Compound; Space group; Theory; Result
Ga₅Rh₃Sr₂; No. 72; DFT (r2SCAN); atomic volume 19.2 A^3/atom
TiKHF₆; No. 1; DFT (r2SCAN); E_f -3.14 eV per atom
Sr2AgAu3; Cm; DFT (r2SCAN); DOS at the Fermi level (SOC included) 0.30 per eV per atom
Ni2PaO6; C2/m; r2SCAN+U; DOS at the Fermi level (SOC included) 0.08 per eV per atom
Au₃PtSc₄; No. 25; DFT (r2SCAN); "volume-normalised absorption cross-section of a small spherical particle in water over 400–700 nm 23 μm²/μm³; volume-normalised absorption cross-section of a small spherical particle in water over 700–1350 nm 5.5 μm²/μm³"
Cs5TlPb8; R-3m; DFT (r2SCAN); "principal EFG component Vzz at the Tl site -24.6 ×10²¹ V/m²; EFG asymmetry parameter η at the Tl site 0.00"
AlZn₂Au₆; No. 12; DFT (r2SCAN); "unscreened Drude plasma frequency ħω_p 6.76 eV; lowest unscreened intraband plasma energy over electric-field directions 6.22 eV; quasi-static Q_LSPR (−ε1/ε2) at 633 nm 0.89; fraction of incident sunlight absorbed by an opaque specimen 25 %; daylight transmittance of a 10 nm film 26 %; energy width ΔE of the hyperbolic window 0.00 eV"
AgYOTe; No. 129; DFT (r2SCAN); "average Bader volume of Ag 19.0 Å3; average Bader volume of Y 14.2 Å3; average Bader volume of O 13.5 Å3; average Bader volume of Te 35.0 Å3"
Os₃ZrBa₄O₁₂; No. 166; DFT (r2SCAN); spacing between the uppermost valence band and the next one of like spin 0.03 eV
Os₂NiLa₆Br₃; No. 12; r2SCAN+rVV10; "per-atom electron population of the occupied Os(5d) states 7.1; band center ε_5d − EF of occupied Os states -1.87 eV; per-atom electron population of the occupied Br(4p) states 5.4; band center ε_4p − EF of occupied Br states -5.42 eV"
blossite (copper(II) pyrovanadate); -; hybrid DFT (HSE06); computed smallest direct gap 3.50 eV
CsKGeSe2S; C2/m; r2SCAN+rVV10; average electron effective mass 0.98 m_0
Mg3Cu7Zn2; R-3m; DFT (r2SCAN); "average Bader volume of Mg 6.4 Å3; average Bader volume of Cu 16.9 Å3; average Bader volume of Zn 16.0 Å3"
IrInBa₂O₆; No. 12; DFT (r2SCAN); "band gap pressure coefficient 0.7 meV/GPa; computed band-gap deformation potential dE_g/d ln V -0.10 eV; computed direct-gap volume deformation potential aV -0.53 eV; d(log moment)/d(log volume) 0.05; bulk modulus 128 GPa"
AgMgBa; No. 189; DFT (r2SCAN); "reflectivity (450 nm) 50 %; reflectivity (550 nm) 63 %; reflectivity (633 nm) 67 %; reflectivity (650 nm) 67 %"
LiNa₂K₃TeO₆; No. 9; DFT (r2SCAN); "elastic modulus c44 18.4 GPa; elastic modulus c55 53.4 GPa; elastic modulus c66 26.9 GPa; elastic modulus c15 6.2 GPa; elastic modulus c25 -0.1 GPa; elastic modulus c35 1.6 GPa"
SnPdZr; No. 216; r2SCAN shifted to the HSE06 gap; "α_direct at λ = 589 nm 45 per μm; photovoltaic efficiency limit of a 0.5 μm film from direct optical transitions 10.4 %"
NpCaBa₂S₆; No. 14; r2SCAN+rVV10; "b-axis electron effective mass 1.5 m_0; electron effective mass along the c axis 3.1 m_0"
Pd₂EuLaAs₂; No. 164; DFT (r2SCAN); magnetization M 0.00 Bohr magnetons per atom
ordered Cs₀.₅Rb₀.₅BiO₂; No. 5; DFT (r2SCAN); "shortest Bi–O distance 2.08 angstrom; shortest Rb–O distance 2.91 angstrom; shortest Cs–O distance 2.94 angstrom"
MnCoTe₆; No. 148; hybrid DFT (HSE06); computed band-gap energy 0.00 eV
PtCaSr₂Ba; No. 123; DFT (r2SCAN); DOS at the Fermi level (SOC included) 0.67 per eV per atom
CsAgBaCl4; P21/m; r2SCAN+rVV10; "shortest Ag–Cl distance 2.47 angstrom; shortest Ba–Cl distance 3.08 angstrom; shortest Cs–Cl distance 3.38 angstrom"
Hf5CoAs3; Pnma; DFT (r2SCAN); "shortest Co–As distance 2.41 angstrom; shortest Hf–Co distance 2.52 angstrom; shortest Hf–As distance 2.72 angstrom"